r2SCAN run on Gd₂Zn₆Ge₃ (gadolinium zinc germanide) in P6̄2m, (112̄1) surface, terminated by 4 Zn, with Zn beneath finished: work function Φ = 3.92 eV
r2SCAN run on YPt₂B₂C in I4/mmm, (112) surface, B-terminated, with YPt₂C beneath finished: work function Φ = 4.34 eV
r2SCAN run on YCuP₂ (yttrium copper phosphide) in P4/nmm, (001) surface, terminated by half a layer of P, with Y beneath finished: work function Φ = 5.27 eV
r2SCAN run on Cu₃Si (copper silicide) in I4/mmm, (101) surface, Cu-terminated, with Si beneath finished: work function Φ = 4.19 eV
r2SCAN run on CaRuO₃ (calcium ruthenium oxide) in Pnma, (100) surface, terminated by 2 O, with Ca beneath finished: work function Φ = 4.51 eV
r2SCAN run on RuIrPdPt intermetallic in P4mm, (101) surface, terminated by half a layer of Ru, with Ir beneath finished: work function Φ = 4.92 eV
r2SCAN run on Mg₅AgIn₄ intermetallic in P4/mmm, (100) surface, terminated by 5 Mg, with AgIn₄ beneath finished: work function Φ = 3.52 eV
r2SCAN run on Ni3Sn-type LaAl₃ in P6₃/mmc, (101̄1) surface, terminated by 2 Al, with La beneath finished: work function Φ = 3.86 eV
r2SCAN run on YV₆Sn₆ intermetallic in P6/mmm, (0001) surface, terminated by half a layer of Sn, with Sn beneath finished: work function Φ = 4.97 eV
r2SCAN run on Ba13Bi11O36 in P-1, (212) surface, ending in O over Ba12O10 finished: work function Φ = 2.62 eV
r2SCAN run on Sc5AsSe4 in Immm, (105) surface, ending in Sc5AsSe4 over Sc5AsSe4 finished: work function Φ = 3.15 eV
r2SCAN run on Mg₅CrRh₆ intermetallic in Immm, (011) surface, Mg-terminated, with Rh, Mg and Rh beneath finished: work function Φ = 3.61 eV
r2SCAN run on YRhIn intermetallic in P6̄2m, (101̄0) surface, Y-terminated, with Rh beneath finished: work function Φ = 3.31 eV
r2SCAN run on Zr₉Mo₄O₃ (zirconium molybdenum oxide) in P6₃/mmc, (112̄0) surface, terminated by half a layer of Zr, with Mo beneath finished: work function Φ = 3.31 eV
r2SCAN run on ScRuGa in Imma, (110) surface, ending in RuGa over Sc finished: work function Φ = 4.35 eV
r2SCAN run on Li₂Ca₃N₆ (lithium calcium nitride) in Pmma, (131) surface, terminated by 2 Ca, with Ca beneath finished: work function Φ = 2.13 eV
r2SCAN run on GaNb₄S₈ (gallium niobium sulfide) in F4̄3m, (111) surface, Nb-terminated, with 3 S beneath finished: work function Φ = 3.19 eV
r2SCAN+rVV10 run on La8IrSe4S3 in R-3m, (0001) surface, ending in half a plane of Se over 4 La finished: work function Φ = 4.23 eV
r2SCAN run on MoFe₂B₄ (molybdenum iron boride) in Immm, (011) surface, terminated by half a layer of Mo, with Fe beneath finished: work function Φ = 4.29 eV
r2SCAN run on Pt₄B₃ (platinum boride) in C2/c, (110) surface, B-terminated, with Pt and PtB beneath finished: work function Φ = 5.33 eV
r2SCAN run on Sr₂CaMg intermetallic in P4mm, (101) surface, Ca-terminated, with Sr beneath finished: work function Φ = 2.83 eV
r2SCAN run on La₅Ag₄Zn intermetallic in P4/mmm, (105) surface, La₅Ag₄Zn-terminated, with La₅Ag₄Zn beneath finished: work function Φ = 3.04 eV
r2SCAN run on Zr4N3 in I4/mmm, (101) surface, ending in half a plane of Zr over ZrN finished: work function Φ = 2.64 eV
r2SCAN run on MoCo3Al2 in P4/mmm, (100) surface, ending in MoAl2 over 3 Co finished: work function Φ = 3.91 eV
r2SCAN run on Co7Ni in Fm-3m, (100) surface, ending in Co3Ni over 4 Co finished: work function Φ = 4.56 eV
r2SCAN+rVV10 run on Cu3O2(AsF6) in C2/m, (100) surface, ending in 2 F over F finished: work function Φ = 5.99 eV
r2SCAN run on SrIrGe3 in I4mm, (001) surface, ending in Sr over Ge finished: work function Φ = 2.33 eV
r2SCAN+rVV10 run on Y₂GaTe (yttrium gallium telluride) in Cmcm, (111) surface, YGa-terminated, with Y beneath finished: work function Φ = 3.49 eV
r2SCAN run on Zr5TaN6 in C2/m, (001) surface, ending in half a plane of Zr over 3 N finished: work function Φ = 3.62 eV
r2SCAN run on U₂N₂Se in P3̄m1, (0001) surface, terminated by half a layer of Se, with U beneath finished: work function Φ = 4.83 eV
r2SCAN+rVV10 run on BaPdAs in P-6m2, (10-11) surface, ending in As over Ba finished: work function Φ = 3.56 eV
r2SCAN run on skutterudite BaRu₄Sb₁₂, (110) surface, terminated by half a layer of Sb, with Ru₂Sb₂ beneath finished: work function Φ = 4.66 eV